With DFT-r2SCAN, we obtain for BaCrS3 (space group Pnma) a C11 of 80.2 GPa, a C12 of 23.1 GPa, a C13 of 40.1 GPa, a C22 of 80.8 GPa, a C23 of 37.4 GPa and a C33 of 79.5 GPa.